DFT results

## cubic ordered Mg0.25Hg0.75S in P-43m, No. 215
PBEsol results
elastic modulus C44: 24.12 GPa
νH: 0.376
polycrystalline longitudinal sound velocity: 3.571 km/s
polycrystalline transverse sound velocity: 1.591 km/s
Debye temperature ΘD from the average sound velocity: 183.4 K

## tetragonal C1 Cl1 P1 in I4mm, No. 107, at a pressure of 1.5 GPa
PBEsol+D3(BJ) results
elastic modulus C44: -5.25 GPa

## LiY2Cu2 in P4/mbm
PET-OMat-S (machine-learned potential) results
elastic modulus C44: 20.56 GPa
νH: 0.377

## CdZn3Se2Te2 in R3m
MACE-MPA-0 (machine-learned potential) results
elastic modulus C44: 16.69 GPa
νH: 0.317
polycrystalline longitudinal sound velocity: 3.670 km/s
polycrystalline transverse sound velocity: 1.899 km/s
Debye temperature ΘD from the average sound velocity: 207.7 K

## rhombohedral Cd3 S2 Se1 in R3m, No. 160
PET-OMat-S (machine-learned potential) results
elastic modulus C44: 14.90 GPa
νH: 0.349
polycrystalline longitudinal sound velocity: 3.864 km/s
polycrystalline transverse sound velocity: 1.859 km/s
Debye temperature ΘD from the average sound velocity: 206.5 K

## rhombohedral Hf1 In3 Pd4 in R-3m, No. 166
PET-OMAD-S (machine-learned potential) results
elastic modulus C44: 29.53 GPa
νH: 0.385
polycrystalline longitudinal sound velocity: 3.958 km/s
polycrystalline transverse sound velocity: 1.712 km/s
Debye temperature ΘD from the average sound velocity: 222.9 K

## rhombohedral Cl2 La2 Sn1 in R-3m, No. 166
PET-OMat-S+D3(BJ) (machine-learned potential) results
elastic modulus C44: 12.79 GPa
νH: 0.257

## Ga3Al3P4N2 in P3m1
PBEsol+SOC results
elastic modulus C44: 46.30 GPa
νH: 0.283
Vickers hardness (empirical model): 7.941 GPa
polycrystalline longitudinal sound velocity: 6.909 km/s
polycrystalline transverse sound velocity: 3.803 km/s
Debye temperature ΘD from the average sound velocity: 492.5 K

## tetragonal C2 La2 Zn1 in I4/mmm, No. 139
MACE-MPA-0 (machine-learned potential) results
elastic modulus C44: 37.20 GPa
νH: 0.275
polycrystalline longitudinal sound velocity: 4.568 km/s
polycrystalline transverse sound velocity: 2.545 km/s
Debye temperature ΘD from the average sound velocity: 311.0 K

## rhombohedral As2 S2 Se1 in R-3m, No. 166
PET-MAD-S 1.6+D3(BJ) (machine-learned potential) results
elastic modulus C44: 18.94 GPa
νH: 0.277

## tetragonal Co5 Fe3 Pt2 in P4/mmm, No. 123
SevenNet-l3i5 (machine-learned potential) results
elastic modulus C44: 122.1 GPa
νH: 0.371

## LaNi2Si2N in P4/mmm
MACE-MPA-0 (machine-learned potential) results
elastic modulus C44: 89.52 GPa
maximum phonon frequency at Γ (simulation cell): 360.7 cm⁻¹
νH: 0.313

## rhombohedral Ba1 C2 Co1 O6 in R-3m, No. 166
MACE-MPA-0 (machine-learned potential) results
elastic modulus C44: 11.59 GPa
νH: 0.350
polycrystalline longitudinal sound velocity: 4.962 km/s
polycrystalline transverse sound velocity: 2.385 km/s
Debye temperature ΘD from the average sound velocity: 341.0 K

## hexagonal C3 In3 Sc1 in P63/mmc, No. 194
PET-OMat-S (machine-learned potential) results
elastic modulus C44: 56.36 GPa
νH: 0.256
polycrystalline longitudinal sound velocity: 5.435 km/s
polycrystalline transverse sound velocity: 3.112 km/s
Debye temperature ΘD from the average sound velocity: 410.6 K

## trigonal ordered Sn1.25Si0.75Pb in P3m1, No. 156
PET-OMat-S (machine-learned potential) results
elastic modulus C44: 12.72 GPa
νH: 0.311
polycrystalline longitudinal sound velocity: 3.090 km/s
polycrystalline transverse sound velocity: 1.620 km/s
Debye temperature ΘD from the average sound velocity: 165.9 K

## rhombohedral Fe1 O6 Pt1 Sr2 in R-3, No. 148
SevenNet-0 (machine-learned potential) results
elastic modulus C44: 55.30 GPa
νH: 0.348
polycrystalline longitudinal sound velocity: 5.582 km/s
polycrystalline transverse sound velocity: 2.696 km/s
Debye temperature ΘD from the average sound velocity: 388.1 K